Calculations on Ni2IrCoGe4 (Pm) with GGA-PBEsol yield an electronic DOS in a window of about ±0.2 eV centered on the Fermi energy of 0.327 states/eV per atom.